{"formula": "Ga2S2Te", "sg": "I4_1md, tetragonal", "case": "uniaxial strain ∥ [100]: -1.5%", "xc": "HSE03", "theoretical energy gap [eV]": 2.8}
{"formula": "Hf3CO2", "sg": "Immm", "xc": "RPA@r2SCAN", "formation energy per atom [eV atom⁻¹]": -2.0}
{"formula": "AgCuSb", "sg": "F-43m, cubic", "xc": "BEEF-vdW", "frequency of the lowest Γ-point optical mode (negative values denote imaginary frequencies) [1/cm]": 99.97}
{"formula": "Ca5AsP7", "sg": "Cm, monoclinic", "xc": "HSE06 hybrid DFT", "remark": "doubtful: it includes the strain energy of another functional's geometry", "formation energy referenced to the C2/m phases of Ca5P8 and Ca5As8 [meV/atom]": -1.503}
{"formula": "K2TlTaSe4", "sg": "I-42m, tetragonal", "case": "-1.2% equibiaxial strain in (001)", "xc": "ωB97X", "theoretical minimum direct band gap [eV]": 7.372}
{"formula": "Sc2InAlN4", "sg": "Pm, monoclinic", "case": "uniaxial strain ∥ [010]: -2%", "xc": "r2SCAN meta-GGA", "frequency of the lowest Γ-point optical mode (negative values denote imaginary frequencies) [1/cm]": 114.1, "ε∞ (isotropic average)": 5.858, "static refractive index n(0) averaged over directions": 2.420}
{"formula": "Zr2AgAuZn2", "sg": "P-6m2", "case": "at 5 GPa", "xc": "HISS", "mean atomic volume [Å^3/atom]": 17}
{"formula": "Rb2Zn2OSe2", "sg": "C2/m", "case": "-2% uniaxial strain along [100]", "xc": "DFT (PBEsol)", "elastic strain energy [meV/atom]": 2.518, "uniaxial tensile stress (negative in compression) [GPa]": -1.733}
{"formula": "PbCd3SeS3", "sg": "Cm, monoclinic", "xc": "HSE06+BSE", "electron–hole binding energy of the lowest direct excitonic state [eV]": 0.333, "first bright exciton energy EX [eV]": 2.503}
{"formula": "BaTiAs2", "sg": "P6_3/mmc, hexagonal", "case": "+2.4% equibiaxial strain in (0001)", "xc": "SevenNet-0 (machine-learned potential)", "frequency of the lowest Γ-point optical mode (negative values denote imaginary frequencies) [1/cm]": 50.51}
{"formula": "ordered AlP0.5Sb0.5", "sg": "P3m1, trigonal", "case": "+3% equibiaxial strain in (0001)", "xc": "DFT (PBEsol)", "elastic strain energy [meV/atom]": 18.55, "average in-plane stress (σxx + σyy)/2 (tensile > 0) [GPa]": 3.877}
{"formula": "Al2GaAs3", "sg": "R3, rhombohedral", "xc": "PET-OMAD-S (machine-learned potential)", "remark": "without LO-TO splitting", "highest Γ-point phonon frequency [1/cm]": 349}
{"formula": "CsRbMg2P2", "sg": "P4mm, tetragonal", "xc": "DFT (PBEsol)", "frequency of the lowest Γ-point optical mode (negative values denote imaginary frequencies) [1/cm]": 65.45, "ε∞ (isotropic average)": 6.540, "Tr(κL)/3 at 300 K [W/m-K]": 2.918, "in-plane (⊥ c) lattice thermal conductivity at 300 K [W/m-K]": 3.953, "c-axis component of the lattice thermal conductivity tensor at 300 K [W/m-K]": 0.847, "isotopically pure lattice thermal conductivity κ_pure at 300 K, averaged over x, y and z [W/m-K]": 2.948}
{"formula": "Ti3Ge", "sg": "Pm-3m, cubic", "xc": "PET-MAD-S 1.6 (machine-learned potential)", "shear modulus (VRH average) [GPa]": 28.17, "Hill-averaged Young's modulus [GPa]": 77.20, "C11 [GPa]": 108.7, "C12 [GPa]": 94.28, "C44 [GPa]": 63.38, "Voigt-Reuss-Hill Poisson ratio ν_VRH": 0.370}
{"formula": "cesium hexafluorobromate(V) (CsBrF6)", "sg": "R-3m, rhombohedral", "case": "+1.5% equibiaxial strain in (11-20)", "xc": "r2SCAN+D4", "elastic strain energy [meV/atom]": 0.626, "average in-plane stress (σxx + σyy)/2 (tensile > 0) [GPa]": 0.350}
{"formula": "NbOCl2Br", "sg": "C2/m, monoclinic", "xc": "PET-OMat-S+D3(BJ) (machine-learned potential)", "mean atomic volume [Å^3/atom]": 24}
{"formula": "KNaTeBr6", "sg": "P312, trigonal", "case": "uniaxially strained by +1% along [11-20], zero transverse strain", "xc": "DFT (PBEsol)", "remark": "without LO-TO splitting", "highest Γ-point phonon frequency [1/cm]": 197}
{"formula": "Li3Ti3Ir3Sn2Si", "sg": "Imm2, orthorhombic", "xc": "HSE06 hybrid DFT", "theoretical energy gap [eV]": 1.7}
{"formula": "RbK3Na2As2", "sg": "P3m1, trigonal", "xc": "HSE06 hybrid DFT", "frequency of the lowest Γ-point optical mode (negative values denote imaginary frequencies) [1/cm]": 49.74}
{"formula": "CaPd2Ge2", "sg": "I4/mmm, tetragonal", "xc": "r2SCAN-L", "formation energy per atom [eV atom⁻¹]": -0.7}
{"formula": "Sc6CoNi3Zn2", "sg": "I4mm", "case": "+0.8% biaxial strain in the (001) plane", "xc": "optB88-vdW", "N(E) within ~0.4 eV of EF [states/eV per atom]": 0.727}
{"formula": "Ba2AuSi", "sg": "R3m, rhombohedral", "xc": "r2SCAN meta-GGA", "room-temperature resistivity [μΩ cm]": 53}
{"formula": "Ba2MgB2O6", "sg": "R-3m, rhombohedral", "xc": "HSE06 hybrid DFT", "theoretical energy gap [eV]": 6.6}
{"formula": "BaAu3Ga", "sg": "I4mm, tetragonal", "xc": "optB86b-vdW", "N(E) within ~0.2 eV of EF [states/eV per atom]": 0.447}
{"formula": "Lu4SnC2As", "sg": "P-6m2, hexagonal", "xc": "r2SCAN meta-GGA", "compression modulus [GPa]": 96}
{"formula": "ZrNb2W", "sg": "P4/mmm, tetragonal", "xc": "PET-OMat-S (machine-learned potential)", "formation energy per atom [eV atom⁻¹]": 0.1}
{"formula": "WZnAl2", "sg": "I-4m2, tetragonal", "case": "P = 15 GPa", "xc": "HSE06 hybrid DFT", "frequency of the lowest Γ-point optical mode (negative values denote imaginary frequencies) [1/cm]": 160.7}
{"formula": "sodium phosphanide (NaPH2)", "sg": "Imm2, orthorhombic", "xc": "HSE06 hybrid DFT", "theoretical energy gap [eV]": 2.8}
{"formula": "SnGe8Si3", "sg": "P3m1, trigonal", "xc": "r2SCAN meta-GGA", "theoretical energy gap [eV]": 0.0}
{"formula": "In2SiGeS6", "sg": "Cm", "xc": "rVV10", "electron effective mass [m0]": 0.40}
{"formula": "Hf3NbPd8", "sg": "Immm, orthorhombic", "xc": "r2SCAN meta-GGA", "compression modulus [GPa]": 180}
{"formula": "PbF3", "sg": "Fm-3m, cubic", "xc": "DFT (PBEsol)", "formation energy per atom [eV atom⁻¹]": -2.1}